Ta4ZnSnC2 [P-6m2] (on the lattice of Ta4ZnGaC2) was studied in r²SCAN, where its DOS near E_F (about ±0.2 eV) equals 0.501 states/eV per atom. Within AM05, Ti [R3̄m, rhombohedral] (+0.8% strain applied along the [11̄00] axis) is found to have a DOS near E_F (about ±0.2 eV) of 1.278 states/eV per atom and an average v_F of 2.685 10⁵ m/s. Within r2SCAN+SOC, Cu₂Pt₃Ba [P6/mmm, hexagonal] (+1.2% strain applied along the [0001] axis) is found to have a DOS near E_F (about ±0.2 eV) of 0.445 states/eV per atom, a strain energy of 1.211 meV atom⁻¹ and a longitudinal stress in uniaxial tension (+) or compression (−) of 2.135 GPa. Within GGA-PBEsol, Dy2SbO2 [I4/mmm] is found to have a DOS near E_F (about ±0.2 eV) of 2.865 states/eV per atom, a spin polarization near E_F of -95.38 % and a maximum atom-resolved spin moment of 4.762 μ_B. In₂Au₄Ba₃ [C2/m, monoclinic] (-2.4% strain along [010], no Poisson relaxation) was studied in GGA-PBEsol, where its DOS near E_F (about ±0.2 eV) equals 0.653 states/eV per atom, its strain energy equals 4.470 meV atom⁻¹ and its longitudinal stress in uniaxial tension (+) or compression (−) equals -2.026 GPa. TlPtBiO6 [P312] (+0.8% biaxial strain in the (10-10) plane) was studied in SOGGA, where its DOS near E_F (about ±0.2 eV) equals 0.191 states/eV per atom, its strain energy equals 0.768 meV atom⁻¹ and its avg. in-plane stress (+ = tension) equals 1.393 GPa. Within r²SCAN, Pb₆AgBa [P4/mmm, tetragonal] (fixed BaAgIn₆ cell) (remark: doubtful) is found to have a DOS near E_F (about ±0.2 eV) of 0.342 states/eV per atom. Within GGA-PBEsol, Zr3PdNiCuAl3 [P-6] (-0.75% biaxial strain in the (11-20) plane) is found to have a DOS near E_F (about ±0.2 eV) of 0.580 states/eV per atom, a strain energy of 1.252 meV atom⁻¹ and an avg. in-plane stress (+ = tension) of -1.703 GPa. Within OFR2, V₅Ge [P6̄2m, hexagonal] is found to have a DOS near E_F (about ±0.2 eV) of 1.131 states/eV per atom. CdPd₂ [P6₃/mmc, hexagonal] was studied in HSEsol, where its DOS near E_F (about ±0.2 eV) equals 0.205 states/eV per atom. Within GGA-PBEsol, alpha-Ta₂C [P3̄m1, trigonal] ([11̄00], [0001] shear strain component = +1.12%) (remark: doubtful: the k-mesh, or the interpolation on it, may be too coarse) is found to have a DOS near E_F (about ±0.2 eV) of 0.244 states/eV per atom. Within r²SCAN, Sn₂Cu₃Pd₄ [C2/m, monoclinic] (ε_biax = -1% in the (100) plane) is found to have a DOS near E_F (about ±0.2 eV) of 0.269 states/eV per atom, a strain energy of 2.339 meV atom⁻¹ and an avg. in-plane stress (+ = tension) of -2.365 GPa. BaSn2 [P6/mmm] was studied in r2SCAN+SOC, where its DOS near E_F (about ±0.2 eV) equals 0.501 states/eV per atom. Within SOGGA, In2Ga3As2Bi3 [Imm2] (-1.5% biaxial strain in the (001) plane) is found to have a DOS near E_F (about ±0.2 eV) of 0.122 states/eV per atom. Within r2SCAN+SOC, WV₄ [I4/m, tetragonal] is found to have a DOS near E_F (about ±0.2 eV) of 1.343 states/eV per atom. Within r²SCAN, Pb₃ZnIr₄Ca₂ [P4̄m2, tetragonal] is found to have a DOS near E_F (about ±0.2 eV) of 0.478 states/eV per atom.